DFT results

| formula | symmetry | functional | remark | mean lattice thermal conductivity at 300 K [W/(m K)] | mean lattice thermal conductivity at 300 K with a single isotope of each element [W/(m K)] |
|---|---|---|---|---|---|
| beta-HgS | F-43m | GGA-PBEsol | doubtful: two programs disagree under PBEsol | 1.667 | 1.672 |